With r²SCAN+rVV10, we obtain for hydroxylated monoclinic HfO₂(001) with a bridging OH coverage of 7.6 per nm², in which 5.7 OH per nm² have been replaced by F (cell area 1.05 nm²) a mean Bader charge of added F bonded to 2 Hf of -0.77 e and a mean bonded F-Hf interatomic distance, added F attached to 2 Hf of 2.124 Å.